Within r2SCAN+rVV10, a-Zr-Y-O (cation ratio Zr:Y = 55:45) (remark: a learned potential made the glass) is found to have a harmonic lattice specific heat CV at 100 K of 0.182 J/(g K), a harmonic lattice specific heat CV at 150 K of 0.285 J/(g K), a harmonic lattice specific heat CV at 200 K of 0.362 J/(g K), a harmonic lattice specific heat CV at 250 K of 0.416 J/(g K), a harmonic lattice specific heat CV at 300 K of 0.455 J/(g K) and a harmonic lattice specific heat CV at 400 K of 0.503 J/(g K).